Simulation summary

RuO adsorbed on Ru(0001) precovered with 23.6 B per nm², 1.02 nm² cell by rev-vdW-DF2 (remark: the surface itself rearranges; the layer has a lower arrangement that the search missed; the search may have missed a lower arrangement of the layer) => net Bader charge on the adsorbate -1.23 e, work function change on adsorption -0.09 eV, highest harmonic wavenumber of the adsorbate 981 cm-1
transition state for diffusion of O into the Si-terminated tetragonal MoSi2(112) surface, end states: most stable surface site and most stable subsurface site down to 2.15 Å, moving atom: the most weakly adsorbed of 4 O per cell (4.8 nm⁻²), others remain adsorbed by rev-vdW-DF2 => vibrational frequency of O in the fixed host (lower of two modes across the path) 462 cm⁻¹, vibrational frequency of O in the fixed host (higher of two modes across the path) 587 cm⁻¹
amorphous In-Zn oxide (In:Zn = 5:1), O atom (bonded to 4 In at 2.10 to 2.26 Å), defect-free, quenched sample 2 by r2SCAN with semicore states (remark: such values missed their lab check; a learned potential made the glass; the sign means little, as η is near 1) => quadrupole coupling C_Q of ¹⁷O 2.05 MHz
wz-Al0.67Sc0.33N with a cation-site B concentration of 16.7%, (0001) film, ε_xx = ε_yy = -1%, single SQS cell (Al24Sc16B8N48) by r2SCAN+rVV10 => mean Bader charge of Al 2.49 e, mean Bader charge of Sc 1.88 e, mean Bader charge of B 2.24 e, mean Bader charge of N -2.25 e